Calculated properties

Compound, Symmetry, Method, HSE06 rms displacement of Sr along one axis at 298 K [Å], Average vibrational frequency of Sr (HSE06) [1/cm]
SrRh2O4, #11, harmonic phonons in HSE06 (as a correction to r2SCAN's), 0.081, 141
SrV4O9, P4/n, harmonic phonons in HSE06 (with PBEsol+U's Born charges), 0.091, 130
Sr3IrO6, #14, "harmonic phonons in HSE06 (as a correction to r2SCAN's, with PBEsol+U's Born charges)", 0.094, 135